[r2SCAN] amorphous InGaZnO4 of low density (5.24 g/cm³), In atom (bonded to 5 O; 2.78 Å from the defect) at interstitial H (charge +1; as a hydroxyl; nearest metals Zn at 2.6 Å, Zn at 2.6 Å, In at 2.8 Å, In at 2.9 Å and Ga at 3.2 Å) (remark: such values missed their lab check, which had only other elements; a learned potential made the glass): ¹¹⁵In quadrupole coupling C_Q (eQV_zz/h) = -232 MHz, asymmetry parameter η of the electric field gradient tensor = 0.19